zinc blende SiGe, complex of a boron dopant on a germanium site and an interstitial oxygen atom, an ordered alloy, charge -1, Cs symmetry, local vibrational mode: the 5th highest of 11, mostly of atoms other than the defect's O and B by r2SCAN → squared amplitude of the normalised mass-weighted eigenvector on a Si atom 2.10 Å from the defect B, larger of 2 such values 0.24, lesser of the fractional contributions to the mode kinetic energy from the 2 Si neighbours 2.10 Å away from the B of the defect 0.20, fraction of the mode's kinetic energy on a Si atom 2.11 Å from the defect's B atom 0.15, fraction of the mode's kinetic energy on a Si atom 1.59 Å from the defect's O atom 0.09, proportion of the vibrational mode's kinetic energy localised on the oxygen of the defect 0.02
hexagonal La2O3(0001) hydroxylated to 10.0 OH groups/nm², N atom (in C9H24HfN3; bonded to 2 C and Hf; accepting an H bond from O; one of 3 alike) of the adsorbed product of the step O-H* + Hf(NEtMe)4 → O-Hf(NEtMe)3* + HNEtMe, surface coverage 0.83 nm⁻² by PBEsol ΔSCF on r2SCAN+rVV10 geometries (remark: its lab check passed, but had no case like this; one of several forms of this termination; the surface is metastable, as it has a lower form; the product may have lower forms; a little less sure, as it converged slowly) → N 1s core-level binding energy (CLBE, from the surface's pre-adsorption vacuum level, aligned to one measured peak) 401.37 eV
clean (001) surface of anatase TiO2 with 7.0 O nm⁻² exchanged for F at a ratio of 2 F per O, reaction O(surface) + 2 HF(g) → 2 F(surface) + H2O(g), 1.28 nm^2 surface supercell by r2SCAN+rVV10 (remark: not checked against measurements; the starting surface has a lower form) → coverage-averaged reaction energy, 0 → this coverage -1.94 eV, average reaction energy from 5.5 per nm² to this coverage -1.49 eV
amorphous In-Ga oxide (In:Ga = 1:5), Ga atom (bonded to 5 O; to 4 O without the defect; 3.76 Å from the defect) at an O vacancy (charge 0; the missing O was bonded to 3 Ga; nearest metals Ga at 1.4 Å, Ga at 1.7 Å, Ga at 2.1 Å, Ga at 3.1 Å and Ga at 3.6 Å) by r2SCAN (remark: such values missed their lab check; a learned potential made the glass) → gallium-71 quadrupolar coupling C_Q -16.1 MHz, ηQ 0.78
an extra Ir atom in amorphous GeO2, charge +1, mean over cells' lowest sites by r2SCAN (remark: this method missed its lab check; a learned potential made the glass) → dNN of Ir 2.00 Å
Os (osmium) in P6_3/mmc, No. 194, La substituting for Os at the I2 intrinsic stacking fault on (0001) by PBEsol on r2SCAN geometries (remark: not checked against measurements) → E_seg at the site nearest the fault plane, negative for binding -1.467 eV
reaction Mo(PhEt)2* → Mo(cyclo[C(CHCH3)CHCHCHCHCH])(PhEt)* + H* on Mo(110), PhEt: ethylbenzene by harmonic transition-state theory on optB88-vdW//rev-vdW-DF2 (remark: the same calculation in rev-vdW-DF2 missed its lab check on barriers; an adsorbate's ring lies on the surface, and has nearly left its metal) → log₁₀(k_−1/s⁻¹), reverse step, per site with θ = 1 for each reacting adsorbate, T = 300 °C -18.8
magnesium and tantalum co-doped o-Hf0.5Zr0.5O2 (Pbcn), dopant contents 3.12% Mg and 6.25% Ta of cation sites, fully relaxed Zr15Hf14Ta2MgO64 supercell, one special quasi-random structure by HSE06 on r2SCAN+rVV10 geometries (remark: not checked against measurements) → shift of the highest occupied level from its position in the polar Pca2_1 phase, using anion alignment -0.31 eV, lowest unoccupied level relative to that of the polar Pca21 phase, aligned at the anions 0.20 eV
InGaZnO4 (indium gallium zinc oxide) in P2/m, No. 10, complex of a tungsten dopant on an indium site and antisite zinc on the gallium sublattice, Ga and Zn ordered in rows, charge +1, spin 1/2, on the In site with 6 O at a mean 2.19 Å, about C1 symmetry, nucleus: Zn with 4 O at 1.96 to 2.04 Å, 3.61 Å from the atom with the most spin by HSE06 (remark: the isotropic part lacks core polarization) → ⁶⁷Zn Fermi contact parameter a 5.14 MHz, ⁶⁷Zn dipolar hyperfine coupling T (A∥ = a_iso + 2T) 0.29 MHz
an extra W atom in amorphous HfO2, charge +5, Fermi level at mid-gap, mean over cells' lowest sites by PBEsol on r2SCAN geometries (remark: not checked against measurements; a learned potential made the glass; this method may prefer other sites) → solution energy referenced to bulk W 1.29 eV, solution energy relative to a free W atom -7.85 eV
the aqueous oxidation of the Ge-Si bond of Ge(OH)F2-SiH3 (a cluster model of SiGe) by peracetic acid, 3 further explicit waters, etchant at 1 mol/L, an alternative to the lowest path found, multistep oxidation by PBE0-D3(BJ)/SMD//B3LYP-D4 (remark: this method missed its lab check; rough, as a constrained structure stands in for a saddle; ωB97M-V's barriers for Ge and SiGe are far above those from measured etch rates) → Gibbs energy of activation at 25 °C taken as the largest increase from the reactants or any preceding minimum 38.4 kJ mol⁻¹
amorphous multicomponent oxide with In, Ga and Zn cations in a mole ratio of 3:1:2, O atom (neighbours Ga at 1.92 Å (which has 5 O), Zn at 2.07 Å (4 O), In at 2.14 Å (5 O), Zn at 2.22 Å (5 O)), defect-free, melt-quenched sample 6, broadened by 1 eV, energy scale aligned to the experimental peak of ZnO by r2SCAN with a full core hole (remark: such values missed their lab check; a learned potential made the glass) → onset energy of the oxygen K-edge NEXAFS spectrum at the 0.25 Mb level 531.93 eV, centroid energy of the O K-edge absorption spectrum between 528 and 548 eV 538.18 eV, energy position of peak 1 of 3 in the O K-edge X-ray absorption near-edge structure 535.1 eV, O K-edge photoabsorption peak location (no. 2 of 3) 539.8 eV, O K-edge absorption peak energy (3rd of 3 peaks) 546.2 eV
SiO2/Si(111) interface with a nearby oxygen vacancy, 2.2 Å into the a-SiO2 layer from interface 2, bonded to 2 Si, EF at EV(Si), reference: O2 molecules by r2SCAN (remark: one site in one model; its rebonding leaves an atom further out short of a bond; not checked against measurements) → defect formation energy in charge state +2 6.43 eV
La,Sc-codoped polar orthorhombic (Pca2_1) ZrO2 with La on 6.25% and Sc on 6.25% of the cation sites and compensating vacancies on 3.12% of the O sites, stress-free, one Zr28La2Sc2O62 SQS, homogeneous ferroelectric reversal along the tetragonal-mediated path by HSE06 on r2SCAN+rVV10 geometries (remark: not checked against measurements; a more distorted form of the stress-free polar phase is lower; the tetragonal structure is distorted; the reversed state isn't stable) → kinetic barrier to reach the tetragonal polymorph 24.4 meV per formula unit
IrO2 in P42/mnm, Sb migration by the vacancy mechanism, on Ir's site, paired with a vacancy of Ir by PBEsol on r2SCAN geometries (remark: not checked against measurements; a structure wasn't relaxed in its final electronic state) → solute–vacancy binding enthalpy at 0 K (positive when the pair is bound) 0.37 eV
subsurface interstitial O under the Al-terminated RuAl(100) surface, the most weakly bound atom of an adsorbed layer of 9.8 O atoms/nm² (7 per cell), with the others left on the surface, most stable site 2.15 to 4.3 Å deep by BEEF-vdW on rescaled rev-vdW-DF2 geometries (remark: the same calculation in rev-vdW-DF2 missed its lab check on pure metals; the layer reconstructs the surface, and other reconstructions may be lower) → energy relative to the O adatom 2.74 eV
gaseous CoCp(PMe3), name: (cyclopentadienyl)(trimethylphosphine)cobalt by binary-encounter-Bethe (BEB) theory on G0W0 levels//ωB97X-D3(BJ) (remark: not checked against measurements) → total electron-impact ionization cross section at 8 eV 0.495 Å², total electron-impact ionization cross section at 10 eV 1.62 Å², total electron-impact ionization cross section at 12 eV 2.91 Å², total electron-impact ionization cross section at 15 eV 6.02 Å², total electron-impact ionization cross section at 20 eV 12.4 Å², total electron-impact ionization cross section at 30 eV 21.7 Å²
non-crystalline HfO2 on top of a single WSe2 monolayer, W atom (bonded to 5 Se at 2.49 to 2.53 Å and 2 W at 3.08 Å; 2.5 Å from the defect's centre; 3.2 Å into the monolayer WSe2 from the other interface) at a Se vacancy (charge 0; 1.6 Å into the monolayer WSe2 from the interface) in a stack by HSE06 ΔSCF on HSE06+D3(BJ) geometries (remark: atoms' shifts narrowly missed their lab check; one small model of the interface) → W 4f core-level binding energy shift, referenced to the mean line inside monolayer WSe2 without the defect 0.00 eV
Zr(NMe2)4 adsorbed on fluorinated bixbyite In2O3(111), with 3.4 bridging F per nm², adsorbed without dissociation, 0.56/nm² by r2SCAN+rVV10 (remark: a bond of the surface opens) → net atoms-in-molecules (Bader) charge on the adsorbate 0.33 e, vacuum energy level shift on adsorption -1.14 eV
dried a-SiO2 slab with a free OH coverage of 1.4 nm⁻² and strained Si exposed at the surface, Al atom (in C2H6Al; bonded to 2 C, and to 2 O of the surface) of the adsorbed product of the step O-H* + AlMe3 → O-AlMe2* + CH4, surface coverage 0.69 nm⁻² by r2SCAN+rVV10 (remark: one small patch, and a learned potential made the glass; the surface is metastable, as it has a lower form; the product may have lower forms) → smallest bonded Al–C distance 1.95 Å, d_max(Al–C) 1.96 Å, smallest r(Al–O) to a substrate atom 1.74 Å, longest adsorbate–surface Al–O bond 2.19 Å, vertical distance above the highest heavy atom of the adsorbate-free surface -0.9 Å
substitutional Ni on W sites at the (112)[1-10] symmetric tilt grain boundary of C11b-WSi2, areal solute density 1/0.82 nm⁻² by r2SCAN (remark: not checked against measurements) → free-surface minus interface segregation energy per solute atom (Rice-Wang, negative = embrittling), with the most stable site on either fracture surface -1.64 eV, ΔW_sep (solute at its lowest-energy fracture-surface site) -0.32 J/m^2, free-surface segregation energy ΔE_seg^FS in WSi2, relative to the solute on a substitutional bulk site, for the most stable site on either fracture surface (negative = segregation favored) -2.27 eV
NbBr5 + SiH(CH3)3 → NbHBr4 + SiBr(CH3)3 ligand-exchange transition state in the gas phase, along the singlet reaction coordinate by ωB97X-D3(BJ) → d(Si–Br) of the forming bond 2.55 Å, Mayer bond order of the incipient Si···Br bond 0.56
reaction of H3PO4 with SiF3–OSi(OH)3 (model compound for SiO2) that cleaves the Si–O linkage in aqueous solution, explicit solvation by 2 further H2O, 1 mol dm⁻³ etchant, by an associative mechanism by r2SCAN-D4/SMD//B3LYP-D4 (remark: this method missed its lab check; a lower path may exist) → Gibbs energy of activation at 25 °C taken as the largest increase from the reactants or any preceding minimum 43.3 kJ mol⁻¹, per-bond log10 TST rate (rate in s⁻¹) for 1 M etchant at T = 25 °C 5.2
Mo3Si (trimolybdenum silicide) in Pm-3n, No. 223, Sn in solid solution, element-rich limits at μi = μi(pure element) or where a vacancy formation energy reaches zero, other compounds neglected by RPBE on r2SCAN geometries (remark: the same calculation in r2SCAN missed its lab check; this route is in doubt) → equilibrium Ea for Mo-vacancy-assisted diffusion from the ground-state site, Mo-rich 6.36 eV, equilibrium Ea for Mo-vacancy-assisted diffusion from the ground-state site, Si-rich 4.32 eV